{"compound": "Ag2BeSiTe4", "space_group": "No. 121", "method": "r2SCAN's bands fitted to HSE06's (with spin-orbit coupling)", "input bandgap (HSE06+SOC) [eV]": 0.63}
{"compound": "Zn5In2S8", "space_group": "No. 119", "method": "DFT-r2SCAN", "elastic shear modulus [GPa]": 29, "tensile modulus [GPa]": 74}
{"compound": "Ca3ZnO", "space_group": "No. 221", "method": "DFT-r2SCAN", "bulk elastic modulus [GPa]": 51}
{"compound": "MoSeS", "space_group": "No. 160", "method": "r2SCAN+D4", "bulk elastic modulus [GPa]": 49}